Formula; Symmetry; System; Theory; Remark; Energy of substitution [eV]
Mg3CdSe4; P-43m; Zn substituting for Cd, 1 in 8; r²SCAN+rVV10; doubtful: it includes the strain energy of another functional's geometry; -0.10
Zn4Cd2MgS7; Cm; Cl incorporated on the S sublattice (site 6 of 7), on 1 of 14 sublattice sites; GGA-PBEsol; -; 1.09
rock-salt titanium nitride; Fm-3m; Re incorporated on the Ti sublattice, on 1 of 16 sublattice sites; r²SCAN; doubtful; 5.14
Sc3RhGa3Si2; P31m; Mg substituting for Sc, 1 in 9; SOGGA; doubtful: it includes the strain energy of another functional's geometry; 1.51